Simulation summary

At the r2SCAN+U level, kotoite-type Co<sub>3</sub>(BO<sub>3</sub>)<sub>2</sub> shows a G-modulus of 63.6 GPa, an elastic modulus (E) of 168 GPa, a Poisson ratio of 0.32, a mass density of 4.66 g cm⁻³, a bulk modulus B of 152 GPa and a universal anisotropic index of 0.37.
At the r2SCAN meta-GGA level, Ti<sub>6</sub>Ru<sub>7</sub>Al<sub>16</sub> (Fm-3m) shows a G-modulus of 81.9 GPa, an elastic modulus (E) of 208 GPa, a Poisson ratio of 0.27, a mass density of 5.38 g cm⁻³, a bulk modulus B of 153 GPa and a universal anisotropic index of 0.43.
At the r2SCAN meta-GGA level, Ti6Zn2CN (Fm-3m) shows a G-modulus of 111 GPa, an elastic modulus (E) of 272 GPa, a Poisson ratio of 0.23, a mass density of 5.28 g cm⁻³, a bulk modulus B of 167 GPa and a universal anisotropic index of 0.17.
At the r2SCAN meta-GGA level, TiCu<sub>4</sub>Al (Cmmm) shows a G-modulus of 61.2 GPa, an elastic modulus (E) of 162 GPa, a Poisson ratio of 0.33, a mass density of 7.20 g cm⁻³, a bulk modulus B of 155 GPa and a universal anisotropic index of 4.4.